- monoclinic niobium tungsten silicide (NbW₂Si₆) (space group #12): LDA average DOS within approximately ±0.2 eV of the Fermi level 0.258 states/eV per atom